At the r²SCAN level, tetragonal Y2CuGa8 (P4/mmm) (+1% uniaxial strain along [100], other dimensions held) shows a density of states N(E) averaged over approximately EF ± 0.4 eV of 0.352 states/eV per atom, a total energy per atom referenced to zero strain of 0.712 meV/atom and a longitudinal stress in uniaxial tension (+) or compression (−) of 1.228 GPa.
At the rev-vdW-DF2 level, trigonal HfSi3C3Sn (P3m1) (remark: doubtful) shows a density of states N(E) averaged over approximately EF ± 0.4 eV of 0.285 states/eV per atom.
At the LDA level, cubic Mo4GaSe8 (F-43m) (-1.6% biaxial strain in the (001) plane) (remark: doubtful) shows a density of states N(E) averaged over approximately EF ± 0.4 eV of 0.385 states/eV per atom.
According to r²SCAN, MoW2S9 (Cmmm) (at 1 GPa) has a density of states N(E) averaged over approximately EF ± 0.4 eV of 0.548 states/eV per atom.
At the PW91 level, orthorhombic MnCoNi2 (Pmmm) (-1% uniaxial strain along [001]) shows a density of states N(E) averaged over approximately EF ± 0.4 eV of 1.191 states/eV per atom and a maximum site-projected spin moment of 2.845 μ_B.
At the GGA-PBEsol level, orthorhombic FeCoNi2 (Pmm2) (+2.4% biaxial strain in the (100) plane, other dimensions held) shows a density of states N(E) averaged over approximately EF ± 0.4 eV of 0.871 states/eV per atom, a spin polarization near the Fermi level of -53.09 %, a maximum site-projected spin moment of 2.794 μ_B, a total energy per atom referenced to zero strain of 17.02 meV/atom and an average in-plane normal stress (+ tensile, − compressive) of 10.40 GPa.
At the GGA-PBE level, TiMoN2 (Cc) shows a density of states N(E) averaged over approximately EF ± 0.4 eV of 0.412 states/eV per atom.
According to GGA-PBE, monoclinic ordered Ta0.25Nb0.75Se2 (P2/m) (+0.5% biaxial strain in the (100) plane) has a density of states N(E) averaged over approximately EF ± 0.4 eV of 0.639 states/eV per atom.
According to GGA-PBE, monoclinic Os3NiSb3As5 (Pm) (remark: doubtful: the average over energy may be far from the value at the Fermi level itself, and can even change the other way) has a density of states N(E) averaged over approximately EF ± 0.4 eV of 0.277 states/eV per atom.
At the LDA level, hexagonal Mo4AlC3 (P6_3/mmc) (+3% uniaxial strain along [11-20]) shows a density of states N(E) averaged over approximately EF ± 0.4 eV of 0.631 states/eV per atom.
According to PBE+D3(BJ), orthorhombic VW2NbS8 (Pmm2) (-0.75% biaxial strain in the (010) plane) (remark: doubtful) has a density of states N(E) averaged over approximately EF ± 0.4 eV of 0.439 states/eV per atom, a spin polarization near the Fermi level of -3.56 % and a maximum site-projected spin moment of 0.186 μ_B.
At the GFN1-xTB (tight binding) level, trigonal C5Si7 (P3m1) (at 3 GPa) shows a density of states N(E) averaged over approximately EF ± 0.4 eV of 0.158 states/eV per atom.
According to GGA-PBEsol, orthorhombic Lu4CoSn8 (Pmm2) (+1% biaxial strain in the (001) plane) has a density of states N(E) averaged over approximately EF ± 0.4 eV of 0.504 states/eV per atom, a total energy per atom referenced to zero strain of 1.740 meV/atom and an average in-plane normal stress (+ tensile, − compressive) of 1.208 GPa.
At the PBE+rVV10L level, trigonal WRe3S2Se6 (P3m1) (remark: doubtful) shows a density of states N(E) averaged over approximately EF ± 0.4 eV of 0.701 states/eV per atom.
At the LAK level, monoclinic Ta3WSi2 (C2) shows a density of states N(E) averaged over approximately EF ± 0.4 eV of 0.538 states/eV per atom.
At the PBE+D3(BJ) level, WMo2ReS8 (P-6m2) (+2% uniaxial strain along [11-20]) shows a density of states N(E) averaged over approximately EF ± 0.4 eV of 0.263 states/eV per atom, a total energy per atom referenced to zero strain of 3.456 meV/atom and a longitudinal stress in uniaxial tension (+) or compression (−) of 3.149 GPa.